Computed values

formula  symmetry  case  functional  remark  specific surface energy [J/m^2]
GaInAuCa (010)  Cmc2<sub>1</sub>, no. 36  t<sub>film</sub> = 15.8 Å  r2SCAN-L  doubtful: it includes the strain energy of another functional's geometry  0.6
TiMgO<sub>3</sub> (100)  P-1, no. 2  t<sub>film</sub> = 15.1 Å  DFT-r2SCAN  -  0.9